| Compound | Space group | Case | Functional | Result |
|---|---|---|---|---|
| HfMoS2Te2 | P3m1 | under biaxial strain of -1.6% in the (0001) plane | rev-vdW-DF2 | V/N 22.8 Å3/atom |
| ScAlN2 | P3m1 | +1.5% biaxial strain in the (0001) plane | hybrid DFT (HSE06) | calculated bandgap energy 4.30 eV |
| La2ScGaO6 | P4/mmm | - | DFT-PBE | calculated Eg^dir 2.933 eV |
| ZnPb3O4 | P4mm | uniaxial strain ∥ [100]: +1% | revPBE+D3(BJ) | V/N 18.0 Å3/atom |